PET-OMat-S (machine-learned potential) gives AgIn5 (space group Cmmm) (+0.8% biaxial strain in the (100) plane) (remark: doubtful: it relaxed to a cell whose proportions differ from the given one's by over 8%) an E_strain of 0.387 meV/atom and an average in-plane stress (σ_xx + σ_yy)/2 (tensile > 0) of 0.296 GPa. SevenNet-0 (machine-learned potential) predicts that tetragonal PuGa (space group I4/mmm, No. 139) (under uniaxial strain of +2.25% in the [110] direction, other dimensions fixed) (remark: doubtful) has an E_strain of 3.700 meV/atom and a σ (uniaxial, tension positive) of 2.243 GPa. MACE-MPA-0 (machine-learned potential) gives trigonal potassium hexafluorogermanate (+2.4% biaxial strain parallel to (0001)) an E_strain of 2.834 meV/atom and an average in-plane stress (σ_xx + σ_yy)/2 (tensile > 0) of 1.199 GPa. DFT-r2SCAN gives triclinic In5SnSb2AsTe (space group P1, No. 1) (+2% biaxial strain parallel to (001)) an E_strain of 5.599 meV/atom and an average in-plane stress (σ_xx + σ_yy)/2 (tensile > 0) of 1.315 GPa. MACE-MPA-0 (machine-learned potential) predicts that Cu4Hg2SnGeSe8 (space group Amm2) (+2.25% shear strain between [010] and [100]) has an E_strain of 0.366 meV/atom and a shearing stress (τ) of 0.210 GPa. DFT-PBEsol predicts that monoclinic Pb2CdSnSe2S2 (space group Pm, No. 6) (-1.6% biaxial strain parallel to (100)) has an E_strain of 3.363 meV/atom and an average in-plane stress (σ_xx + σ_yy)/2 (tensile > 0) of -1.309 GPa. PET-OMAD-S+D3(BJ) (machine-learned potential) predicts that scheelite-type LuVO4 (space group I41/a) (+1.6% biaxial strain in the (001) plane, other dimensions held) has an E_strain of 4.767 meV/atom and an average in-plane stress (σ_xx + σ_yy)/2 (tensile > 0) of 3.986 GPa. PET-OMAD-S (machine-learned potential) gives VNiGe (space group P-6m2) (+1.5% shear strain between [0001] and [1-100]) an E_strain of 0.748 meV/atom and a shearing stress (τ) of 1.292 GPa. DFT-r2SCAN gives triclinic Ag4In4Se5S3 (space group P1, No. 1) (+2% biaxial strain parallel to (001)) an E_strain of 4.509 meV/atom and an average in-plane stress (σ_xx + σ_yy)/2 (tensile > 0) of 1.396 GPa. MACE-MPA-0 (machine-learned potential) gives InBiS2 (space group R-3m) (+2.4% biaxial strain in the (0001) plane, other dimensions held) an E_strain of 13.72 meV/atom and an average in-plane stress (σ_xx + σ_yy)/2 (tensile > 0) of 3.325 GPa. rev-vdW-DF2 predicts that WTiS2Se2 (space group P-6m2) (-1.2% biaxial strain in the (0001) plane) has an E_strain of 3.999 meV/atom and an average in-plane stress (σ_xx + σ_yy)/2 (tensile > 0) of -2.658 GPa. PET-OMat-S (machine-learned potential) predicts that cubic SiN2 (space group Pa-3, No. 205) (uniaxial [001] strain of -2.4%) has an E_strain of 9.314 meV/atom and a σ (uniaxial, tension positive) of -17.06 GPa. DFT-PBEsol gives PuAl3 (space group Pm-3m) (+4.5% biaxial strain in the (001) plane, other dimensions held) (remark: doubtful) an E_strain of 44.18 meV/atom. rev-vdW-DF2 gives rhombohedral ScGeSbSe4 (space group R3m, No. 160) (+1.6% biaxial strain parallel to (0001)) an E_strain of 3.333 meV/atom and an average in-plane stress (σ_xx + σ_yy)/2 (tensile > 0) of 1.399 GPa. DFT-r2SCAN gives double perovskite strontium aluminum niobate (+3% biaxial strain parallel to (001)) an E_strain of 21.04 meV/atom and an average in-plane stress (σ_xx + σ_yy)/2 (tensile > 0) of 8.967 GPa. MACE-MPA-0 (machine-learned potential) predicts that URh2Ge2 (space group I4/mmm) (+2.4% uniaxial strain along [100], other dimensions held) has an E_strain of 6.169 meV/atom and a σ (uniaxial, tension positive) of 4.535 GPa. PET-OMAD-S+D3(BJ) (machine-learned potential) predicts that SrIn2O4 (space group Ama2) (-0.75% biaxial strain in the (001) plane) has an E_strain of 0.685 meV/atom and an average in-plane stress (σ_xx + σ_yy)/2 (tensile > 0) of -0.918 GPa. PET-OMat-S+D3(BJ) (machine-learned potential) gives β-molybdenum disilicide (space group P6222, No. 180) (-0.8% biaxial strain parallel to (10-10)) an E_strain of 2.553 meV/atom and an average in-plane stress (σ_xx + σ_yy)/2 (tensile > 0) of -4.061 GPa. DFT-PBEsol gives tetragonal Au8In (space group I4/mmm, No. 139) (uniaxial [110] strain of -1.5%) an E_strain of 0.574 meV/atom and a σ (uniaxial, tension positive) of -0.455 GPa. DFT-PBEsol predicts that rhombohedral Ti3Te4 (space group R-3, No. 148) (+1% biaxial strain parallel to (0001)) has an E_strain of 0.390 meV/atom and an average in-plane stress (σ_xx + σ_yy)/2 (tensile > 0) of 0.255 GPa. optPBE-vdW gives Sn3Ge12Pb (space group P3m1) (-0.5% uniaxial strain along [11-20]) (remark: doubtful: the cell's symmetry or starting geometry may have kept it from a lower structure) an E_strain of 0.034 meV/atom and a σ (uniaxial, tension positive) of -0.133 GPa. SevenNet-l3i5+D3(BJ) (machine-learned potential) gives tetragonal strontium titanate (space group I4/mcm, No. 140) (+0.75% biaxial strain parallel to (110)) an E_strain of 1.469 meV/atom and an average in-plane stress (σ_xx + σ_yy)/2 (tensile > 0) of 2.580 GPa. PET-MAD-S 1.6 (machine-learned potential) gives monoclinic Ti5Rh (space group C2/m, No. 12) (strained +2.25% in shear between [001] and [010]) an E_strain of 1.667 meV/atom and a shearing stress (τ) of 1.507 GPa. SevenNet-0 (machine-learned potential) gives orthorhombic MoReS2Te2 (space group Imm2, No. 44) (+0.8% biaxial strain parallel to (001)) an E_strain of 0.380 meV/atom and an average in-plane stress (σ_xx + σ_yy)/2 (tensile > 0) of 0.336 GPa.